r2SCAN predicts that Pr3Cu4Sn4 in Immm has a ħω_p of 3.0 eV, an RMS Fermi speed of 0.60 ×10⁶ m/s, an Allen–Dynes logarithmically averaged phonon energy of 12 meV, an α²F(ω)/ω-weighted RMS phonon energy of 14 meV, a λ⟨(ħω)²⟩ of 34 meV² and a median phonon energy weighted by α²F(ω)/ω of 12 meV.